[r2SCAN meta-GGA] NiAg4 in Immm, on the lattice of AuAg4: Debye characteristic temperature from elastic data = 185.8 K
[SCAN] tetragonal intermetallic LaPd2Al2 in No. 129: density of states within about 0.2 eV of the Fermi energy = 0.682 states/eV per atom
[PBEsol+SOC] TiFe3Al2 in P4/mmm: density of states within about 0.2 eV of the Fermi energy = 0.987 states/eV per atom, maximum atom-resolved spin moment = 0.958 μB, maximum absolute local orbital moment = 0.054 μB
[HSE06+D3(BJ)] triclinic CH3F2NOS in No. 2, under 0.5 GPa pressure (remark: doubtful): hole eff. mass (directional harmonic avg.) = 6.087 m_e